DFT results

We ran HSE on Hf2MoZn2(100) surface (Cmmm) (film 7.3 angstroms in thickness) and found that its computed band gap is 0.0 eV.

We ran HSE on AlSiCN(11-20) surface (P3m1) (film 10.8 angstroms in thickness) and found that its computed band gap is 2.9 eV.

We ran HISS on Sc2Ir3In2 (Cm) and found that its computed band gap is 0.0 eV.

When CsTaSBr4(100) surface (C2) (film 16.9 angstroms in thickness) is calculated with GGA-PBEsol, the computed band gap is 1.9 eV.

We ran r²SCAN on the (100) surface of TiCo (Pnma) (13.0 Å film) and found that its computed band gap is 0.0 eV. When bulk TiCo (Pm-3m) is measured, the band gap is 0 eV (a metal, no gap).

We ran HSE on SbAlO3 (R3m) and found that its computed band gap is 4.3 eV.

We ran HISS+SOC on BaSrW2O8(100) surface (I-4m2) (film 3.9 angstroms in thickness) and found that its computed band gap is 6.9 eV.

When Pt(0001) surface (P63/mmc) (film 11.5 angstroms in thickness) is calculated with HSE, the computed band gap is 0.0 eV. In experiments on bulk Pt (Fm-3m), the band gap is 0 eV (a metal, no gap).

When LiScIrSb(110) surface (F-43m) (film 9.0 angstroms in thickness) is calculated with HSE, the computed band gap is 0.0 eV.

We ran PBEsol+DMFT on CuFeCoSnGe (Pmma) and found that its computed band gap is 0.0 eV.

When Ti2Mo3(11-20) surface (R-3m) (film 13.2 angstroms in thickness) is calculated with HSE, the computed band gap is 0.0 eV.

We ran r2SCAN+SOC on HfTiGe(001) surface (I4/mmm) (film 7.4 angstroms in thickness) and found that its computed band gap is 0.0 eV.

We ran HSE12s on Sc5SiSe2S2 (C2/m) and found that its computed band gap is 0.0 eV.

We ran HSE on LaIrRhSnP(100) surface (P4/nmm) (film 4.1 angstroms in thickness) and found that its computed band gap is 0.0 eV.

When FrLiHgSe2 (I-4m2) is calculated with HSE03, the computed band gap is 1.5 eV.

When a (10-10) film of Fe2Ge (~11 Å thick, outermost Fe replaced by Pt) is calculated with HSE12s, the computed band gap is 0.0 eV.

We ran WC on CaLa (P4/nmm) and found that its computed band gap is 0.0 eV.

When IrNi (I41/amd) is calculated with HSE, the computed band gap is 0.0 eV.

When the (110) surface of TiCo2Al3 (P4/mmm) (7.9 Å film) is calculated with HSE, the computed band gap is 0.0 eV.

We ran DFT-LDA on Mg2CdS2Se(100) surface (Cmc21) (film 6.2 angstroms in thickness) and found that its computed band gap is 2.5 eV.

When TiIrZn2 (F-43m) is calculated with GGA-PBEsol, the computed band gap is 0.0 eV.

We ran DFT-LDA on a sheet of USb2O6 (C2/m) (2 layers) and found that its computed band gap is 1.7 eV.

We ran rev-vdW-DF2 on SbP3S6 (Pmc21) and found that its computed band gap is 0.5 eV.

We ran HISS on Ta2SnSe4 (Imm2) and found that its computed band gap is 0.0 eV.